DFT results

Crystal, Space group, Functional, Remark, Formation enthalpy [eV per atom]
Hg3Zn2S5, R3m, PET-MAD-S 1.6 (machine-learned potential), -, -0.51
Na2 O4 Sc1 Ti1, P2/m, r2SCAN meta-GGA, -, -2.93
As1 B4 N1 Sb2, P3m1, DFT (PBEsol), -, 0.54
Y2PdCu3Ga4, P-4m2, HSE06 hybrid DFT, -, -0.59
C2 Fe1 O6 Pb1, R-3m, DFT (PBEsol), -, -1.29
Cu5 Fe1, Cmmm, OFR2, doubtful: it includes the strain energy of another functional's geometry, 0.12
In8O8Te3S, P4/mmm, HSE06 hybrid DFT, doubtful: it includes the strain energy of another functional's geometry, -0.92
CdZn4SSe4, I-4m2, DFT (PBEsol), -, -0.66
NiCuF6, R-3, r2SCAN-L, doubtful: it includes the strain energy of another functional's geometry, -1.66
In5 Sc3, Cmmm, r2SCAN meta-GGA, -, -0.48
C2 Pb1 Se1 Zr4, P-6m2, PET-OMat-S (machine-learned potential), -, -0.98
SrCd5Se6, C2/m, DFT (PBEsol), -, -0.73